Calculated properties

Task: estimate the DFT-r2SCAN result for the (100) surface plane of cubic Y<sub>3</sub>Rh<sub>4</sub>Ge<sub>13</sub> (#223).
Answer: E<sub>surf</sub> 1.06 J m-2

Q: What does a learned potential (on structures that it relaxed and DFT didn't) give for monoclinic sodium monosilicide (#15) (ion: Na, by: vacancy, directions: 1)?
A: The MLIP migration energy for vacancy-mediated Na diffusion along the most favorable pathway is 0.25 eV.